## TiRu5Ga4 intermetallic (P4/mmm)
r2SCAN results
principal EFG component Vzz at the Ti site: 0.90 ×10²¹ V/m²
quadrupole asymmetry parameter for titanium: 0.00
magnitude of e²qQ/h at the Ti site: 5.38 MHz
highest Ti NQR frequency: 1.15 MHz

## SmRu2 (Fd-3m)
r2SCAN results
principal EFG component Vzz at the Sm site: 0.00 ×10²¹ V/m²
principal EFG component Vzz at the Ru site: -2.92 ×10²¹ V/m²
quadrupole asymmetry parameter for ruthenium: 0.00
magnitude of e²qQ/h at the Ru site: 32.5 MHz
highest Ru NQR frequency: 9.75 MHz

## Ca3Rh2Bi4 intermetallic (C2/m)
r2SCAN+rVV10 results
principal EFG component Vzz at the Rh site: 2.84 ×10²¹ V/m²
quadrupole asymmetry parameter for rhodium: 0.55

## lanthanum bismuth oxide (LaBiO3) (R-3)
r2SCAN results
principal EFG component Vzz at the La site: 8.69 ×10²¹ V/m²
quadrupole asymmetry parameter for lanthanum: 0.00
magnitude of e²qQ/h at the La site: 43.3 MHz
highest La NQR frequency: 9.27 MHz
principal EFG component Vzz at the Bi site: -53.0 ×10²¹ V/m²
quadrupole asymmetry parameter for bismuth: 0.00

## Cr2AsTe6 (P-31m)
r2SCAN+rVV10 results
principal EFG component Vzz at the Cr site: 0.92 ×10²¹ V/m²
quadrupole asymmetry parameter for chromium: 0.00
magnitude of e²qQ/h at the Cr site: 3.35 MHz
highest Cr NQR frequency: 1.68 MHz
principal EFG component Vzz at the As site: 0.75 ×10²¹ V/m²
quadrupole asymmetry parameter for arsenic: 0.00

## Ba2In4Ga3Sn intermetallic (P-4m2)
r2SCAN results
principal EFG component Vzz at the Ba site: 2.40 ×10²¹ V/m²
quadrupole asymmetry parameter for barium: 0.39
magnitude of e²qQ/h at the Ba site: 13.7 MHz
highest Ba NQR frequency: 7.00 MHz
principal EFG component Vzz at the Sn site: -13.2 ×10²¹ V/m²
quadrupole asymmetry parameter for tin: 0.00

## silver bismuth tin selenide (AgBiSnSe4) (Imma)
r2SCAN+rVV10 results
principal EFG component Vzz at the Sn site: -6.13 ×10²¹ V/m²
quadrupole asymmetry parameter for tin: 0.29

## BiCrSbO6 (P42nm)
r2SCAN+U results
principal EFG component Vzz at the Bi site: 14.6 ×10²¹ V/m²
quadrupole asymmetry parameter for bismuth: 0.22
magnitude of e²qQ/h at the Bi site: 149 MHz
highest Bi NQR frequency: 24.7 MHz
principal EFG component Vzz at the Cr site: 1.01 ×10²¹ V/m²
quadrupole asymmetry parameter for chromium: 0.93

## ZnGa5Bi intermetallic (P4/mmm)
r2SCAN results
principal EFG component Vzz at the Bi site: 17.9 ×10²¹ V/m²
quadrupole asymmetry parameter for bismuth: 0.00
magnitude of e²qQ/h at the Bi site: 183 MHz
highest Bi NQR frequency: 30.5 MHz

## beryllium aluminum sulfide (BeAl2S4) (I-42m)
r2SCAN results
principal EFG component Vzz at the Be site: -0.062 ×10²¹ V/m²
quadrupole asymmetry parameter for beryllium: 0.00
magnitude of e²qQ/h at the Be site: 0.080 MHz
highest Be NQR frequency: 0.040 MHz
principal EFG component Vzz at the Al site: 0.27 ×10²¹ V/m²
quadrupole asymmetry parameter for aluminum: 0.00

## Ta2Fe3Rh (P63/mmc)
r2SCAN results
principal EFG component Vzz at the Ta site: 4.77 ×10²¹ V/m²
quadrupole asymmetry parameter for tantalum: 0.00
magnitude of e²qQ/h at the Ta site: 366 MHz
highest Ta NQR frequency: 78.4 MHz
principal EFG component Vzz at the Fe site: 3.13 ×10²¹ V/m²
quadrupole asymmetry parameter for iron: 0.93

## La2CuZnSi2 (P-6m2)
r2SCAN results
principal EFG component Vzz at the La site: -2.07 ×10²¹ V/m²
quadrupole asymmetry parameter for lanthanum: 0.00
magnitude of e²qQ/h at the La site: 10.3 MHz
highest La NQR frequency: 2.21 MHz
principal EFG component Vzz at the Cu site: 8.19 ×10²¹ V/m²
quadrupole asymmetry parameter for copper: 0.00

## MgIn2GeO6 (R3)
r2SCAN results
principal EFG component Vzz at the Mg site: 0.50 ×10²¹ V/m²
quadrupole asymmetry parameter for magnesium: 0.00
magnitude of e²qQ/h at the Mg site: 2.41 MHz
highest Mg NQR frequency: 0.724 MHz
principal EFG component Vzz at the Ge site: 0.58 ×10²¹ V/m²
quadrupole asymmetry parameter for germanium: 0.00

## lithium dysprosium yttrium sulfide (Li2DyYS4) (P2/m)
r2SCAN results
principal EFG component Vzz at the Y site: 1.03 ×10²¹ V/m²
quadrupole asymmetry parameter for yttrium: 0.02

## ZrAgIn intermetallic (P63/mmc)
r2SCAN results
principal EFG component Vzz at the Zr site: -11.2 ×10²¹ V/m²
quadrupole asymmetry parameter for zirconium: 0.00
magnitude of e²qQ/h at the Zr site: 47.8 MHz
highest Zr NQR frequency: 14.3 MHz
principal EFG component Vzz at the Ag site: 4.35 ×10²¹ V/m²
quadrupole asymmetry parameter for silver: 0.00

## ytterbium ruthenium rhodium silicide (Yb2Ru3RhSi4) (P-4m2)
r2SCAN results
principal EFG component Vzz at the Rh site: 3.69 ×10²¹ V/m²
quadrupole asymmetry parameter for rhodium: 0.00

## Mg7SiN6 (Ibam)
r2SCAN results
principal EFG component Vzz at the Si site: 2.21 ×10²¹ V/m²
quadrupole asymmetry parameter for silicon: 0.19

## Zr3SiO (Cmcm)
r2SCAN results
principal EFG component Vzz at the Si site: 0.80 ×10²¹ V/m²
quadrupole asymmetry parameter for silicon: 0.78
principal EFG component Vzz at the O site: 2.73 ×10²¹ V/m²
quadrupole asymmetry parameter for oxygen: 0.05
magnitude of e²qQ/h at the O site: 1.69 MHz
highest O NQR frequency: 0.507 MHz

## platinum silver phosphide (Pt5AgP2) (Immm)
r2SCAN results
principal EFG component Vzz at the Ag site: 3.83 ×10²¹ V/m²
quadrupole asymmetry parameter for silver: 0.20
principal EFG component Vzz at the P site: 6.02 ×10²¹ V/m²
quadrupole asymmetry parameter for phosphorus: 0.30

## Ti3Ir4Al intermetallic (Pmma)
r2SCAN results
principal EFG component Vzz at the Al site: -0.51 ×10²¹ V/m²
quadrupole asymmetry parameter for aluminum: 0.84
magnitude of e²qQ/h at the Al site: 1.79 MHz
highest Al NQR frequency: 0.487 MHz

## CaBeAsF (P4/nmm)
r2SCAN results
principal EFG component Vzz at the Ca site: 0.60 ×10²¹ V/m²
quadrupole asymmetry parameter for calcium: 0.00
magnitude of e²qQ/h at the Ca site: 0.596 MHz
highest Ca NQR frequency: 0.128 MHz
principal EFG component Vzz at the Be site: -0.019 ×10²¹ V/m²
quadrupole asymmetry parameter for beryllium: 0.00

## potassium technetium phosphide (K6TcP4) (P63mc)
r2SCAN+rVV10 results
principal EFG component Vzz at the Tc site: -0.52 ×10²¹ V/m²
quadrupole asymmetry parameter for technetium: 0.00
magnitude of e²qQ/h at the Tc site: 1.64 MHz
highest Tc NQR frequency: 0.273 MHz

## CdPdTeO6 (P-31c)
r2SCAN results
principal EFG component Vzz at the Cd site: -2.72 ×10²¹ V/m²
quadrupole asymmetry parameter for cadmium: 0.00
principal EFG component Vzz at the Te site: 6.00 ×10²¹ V/m²
quadrupole asymmetry parameter for tellurium: 0.00
principal EFG component Vzz at the O site: -14.2 ×10²¹ V/m²
quadrupole asymmetry parameter for oxygen: 0.36

## Nb3V8W (P3m1)
r2SCAN results
principal EFG component Vzz at the W site: 1.23 ×10²¹ V/m²
quadrupole asymmetry parameter for tungsten: 0.00